DFT results

Formula, Space group, System, Theory, Remark, Surface energy [J/m²]
CaTe, Pm-3m, (100) surface, r²SCAN+rVV10, -, 0.31
(201)-oriented SnNb2Hf surface, P42/mmc, -, PBEsol, -, 1.95
AgMn2InSe4, I-4, (110) surface, r²SCAN+rVV10, may be polar, 0.61
Cs4Te3S3, P1, (01-1) surface, r²SCAN+rVV10, -, 0.27
(10-11)-oriented NbTi2C2N surface, P63/mmc, -, PBEsol, -, 2.69
(211)-oriented Hg2MgEr surface, Fm-3m, -, r2SCAN, -, 1.06
(10-11)-oriented RuZr6Si2 surface, P-62m, -, r2SCAN, -, 1.88
(210)-oriented GaSc3N surface, Pm-3m, -, r2SCAN, -, 1.91
(11-20)-oriented GaInS2 surface, R3m, -, r²SCAN+rVV10, -, 0.84
(010)-oriented AlHf2Si2 surface, Immm, -, r2SCAN, -, 1.51
(110)-oriented Al2BiSe4 surface, P4/nnc, -, r²SCAN+rVV10, -, 0.41
(100)-oriented W2ZrN4 surface, Pbcn, -, r2SCAN, -, 2.42
Fe3Ni, R-3m, (40-41) surface, r2SCAN, -, 2.58
(20-1)-oriented Al5Ga5Sb8As2 surface, P2, -, r2SCAN, -, 0.63
(10-14)-oriented SnCu2CaGeTe4 surface, R3m, -, r²SCAN+rVV10, -, 0.37
Ir2Al3, Immm, (001) surface, r2SCAN, -, 1.79
FeZn3, P63/mmc, (0001) surface, r2SCAN, -, 1.13
(110)-oriented V2CaO6 surface, I4mm, -, r2SCAN, -, 0.41
Na2ZnSn4Ge, Cc, (111) surface, r2SCAN, perhaps lowered by a distortion, 0.55
(11-21)-oriented Pd4SbAs3 surface, P-6m2, -, PBEsol, -, 0.75
(601)-oriented Al3MgSiP5 surface, C2221, -, r²SCAN+rVV10, -, 1.17
(121)-oriented TaScB4 surface, Pbam, -, r2SCAN, -, 2.67
(11-23)-oriented FeMnMo6V2 surface, R3m, -, r2SCAN, -, 2.93
(100)-oriented IrV6Si surface, Pm-3, -, r2SCAN, -, 2.68